Simulation summary

Crystal & Case & Functional & Remark & log10 of the equilibrium fractional coverage by the intact molecule at 250 °C, ignoring reactions \\
\hline
Cl-terminated α-cristobalite SiO$_{2}$(101) (4.9 Cl/nm²) & Mo(CO)6 adsorbed, 1.63 nm² cell, gas at 10 Pa & transition-state theory on r2SCAN+rVV10 & not checked against measurements & -9.2 \\